DFT results

Compound  Case  Theory  Quadrupole coupling constant e²qQ/h of ⁷⁵As [MHz]  N↑ − N↓ in the atom's Voronoi cell [electrons]
ZB GaAs  pair made of antisite Ga on the As sublattice and an As vacancy (Ga_As–V_As), charge 0, spin 1/2, about C1 symmetry, nucleus: As with 4 Ga at 2.40 to 2.51 Å, 3.8 Å from the atom with the most spin  r2SCAN on HSE06 geometries  -33.6  0.057